Calculated properties

## titanium orthosilicate (space group F-43m, No. 216), [110]–[001] shear strain: +2.4%
DFT (PBE) results
avg. NN distance rNN: 1.660 Å
distance from silicon to the closest atom in its first coordination shell: 1.632 Å
distance from silicon to the furthest atom in its first coordination sphere: 1.633 Å

## La5AgPb3 (space group P63/mcm), +2.4% biaxial strain in the (10-10) plane, other dimensions held
DFT (r2SCAN) results
avg. NN distance rNN: 3.336 Å
distance from lanthanum to the closest atom in its first coordination shell: 3.205 Å
distance from lanthanum to the furthest atom in its first coordination sphere: 3.762 Å

## Mo2Co3Ni3 (space group P4mm), on the lattice of Fe2Co3Ni3
DFT (PBE) results
avg. NN distance rNN: 2.484 Å
mean Mo-site bond distance (CN = 12): 2.507 Å

## silver indium telluride (space group R3m, No. 160), ε_biax = +1.6% in the (11-20) plane, all other strains zero
DFT (PBE) results
avg. NN distance rNN: 2.830 Å
distance from indium to the closest atom in its first coordination shell: 2.785 Å
distance from indium to the furthest atom in its first coordination sphere: 2.995 Å

## gamma-Fe2SiO4 (space group Fd-3m), on the lattice of Co2SiO4
DFT (PBE) results
avg. NN distance rNN: 1.781 Å
mean Fe-site bond distance (CN = 6): 2.112 Å

## Sn3Se5S, freestanding sheet, +1% in-plane biaxial strain
DFT (PBE) results
avg. NN distance rNN: 2.693 Å
out-of-plane distance between the outermost atoms: 3.179 Å
distance from selenium to the closest atom in its first coordination shell: 2.735 Å
distance from selenium to the furthest atom in its first coordination sphere: 2.757 Å

## MgSnO3 (space group R-3), on the lattice of MgTiO3
DFT (PBE) results
avg. NN distance rNN: 1.989 Å
mean Sn-site bond distance (CN = 3): 1.999 Å

## Fe3Li3Se4 (space group Cm, No. 8), in the Fe3Cu3Se4 lattice
DFT (PBEsol) results
avg. NN distance rNN: 2.368 Å
mean first-shell distance at the Li site: 2.519 Å